* HfS2, sheet, +1.5% biaxial strain in its plane: HSE06@PBE valence band maximum below the vacuum level 7.1 eV
* W$_{3}$TeO$_{12}$ (Amm2): LAK (remark: doubtful: it includes the strain energy of another functional's geometry) ΔE$_{f}$ -2.0 eV atom⁻¹